First-principles data

Calculations on orthorhombic ClFeI (I2_12_12_1) with r²SCAN+U yield a formation energy per atom of -0.77 eV per atom. With r²SCAN+D4, we obtain for trigonal triniobium octabromide (Nb3Br8) (P3m1) a formation energy per atom of -1.12 eV per atom. Calculations on tetragonal Cu4KSb2Se2 (P4/mmm) with r²SCAN+rVV10 yield a formation energy per atom of -0.13 eV per atom. Calculations on tetragonal AgBrF4 (I4/mcm) with r2SCAN meta-GGA yield a formation energy per atom of -1.05 eV per atom.